DFT results

PtSbP in P213, (201) surface by r2SCAN => surface energy 1.37 J/m^2
trigonal CaSiTeO6 in P-31c, #163, temperature: 300 by HSE06 => lattice thermal conductivity along the most conductive direction at room temperature from the Boltzmann transport equation with HSE06 17.65 W/(m K), average isotopically pure lattice thermal conductivity at room temperature (BTE, HSE06) 13.97 W/(m K), fraction of the scattering of heat-carrying phonons arising from four-phonon (4ph) processes in an HSE06 Boltzmann transport calculation at room temperature 3.0 %, phonon MFP at 50% of cumulative κ_L at room temperature from the HSE06 Boltzmann transport equation 45.6 nm, HSE06 lattice thermal conductivity in the a direction at room temperature from the phonon BTE 17.65 W/(m K), lattice thermal conductivity κ_b at room temperature from HSE06 BTE calculations 17.65 W/(m K)
Mo3P2Te2 in R3m by r2SCAN+D4 => cell volume per atom 18.9 Å³/atom
BePdO3 in R-3c by r2SCAN => shear modulus 114 GPa, Young's modulus 293 GPa
In8AsP7 in F-43m, temperature: 300 by r2SCAN+rVV10 => κ_L along c at room temperature (r2SCAN-BTE) 40.03 W/(m K)
rhombohedral Ta2Zn3Ga14Ge in R-3m, #166 by r2SCAN => mass density 8.05 g/cm^3, E_compound − E_competing phases 160 meV atom⁻¹, E_coh per atom 3.13 eV atom⁻¹, Fermi-level density of states 0.37 per eV per atom
InSnS2 in P4/mmm by r2SCAN+rVV10 => ratio of the second-largest to the largest principal plasma energy 1, flat-surface absorptance averaged over the solar spectrum 52 %, visible light transmission (VLT) at 10 nm film thickness 34 %, localised surface plasmon Q factor (−ε_1/ε_2) for 633 nm light 0.00, R(633 nm) 38 %, polarization contrast in reflectance at 633 nm 9 points
SrTi2SnO6 in I4mm by r2SCAN => net magnetic moment μ 0.00 μ_B/atom
monoclinic Pt2SnO6 in C2/m, #12 by HSE06 => cell volume per atom 11.7 Å³/atom
monoclinic BaMgNiPtO6 in C2/m, #12, temperature: 300 by Boltzmann equation in PET-MAD, on a structure that the potential relaxed and DFT didn't => average lattice thermal conductivity at room temperature from the Boltzmann transport equation with a machine-learned potential 8.08 W/(m K), largest principal value of the lattice thermal conductivity tensor at room temperature (machine learning interatomic potential, phonon BTE) 11.15 W/(m K), κ_L along the lowest-κ direction at room temperature (MLIP, BTE) 2.55 W/(m K), κ_L anisotropy (max/min) at room temperature from the phonon BTE with an ML potential 4.37, Tr(κ_L)/3 of the isotope-pure crystal at room temperature from the phonon Boltzmann equation with an ML interatomic potential 8.36 W/(m K), MLIP-BTE average phonon linewidth normalized by frequency at room temperature 1.06 %
tetragonal PoO2 in P42/mmc, #131 by r2SCAN => mass density 8.50 g/cm^3, E_compound − E_competing phases 422 meV atom⁻¹, E_coh per atom 3.25 eV atom⁻¹, Fermi-level density of states 0.15 per eV per atom [lab value: PoO2 (cubic, Fm-3m): density 8.9 g/cm³ (298 K)]
tetragonal CaNd2Te4 in I-42d, #122 by r2SCAN+rVV10 => K_0 50 GPa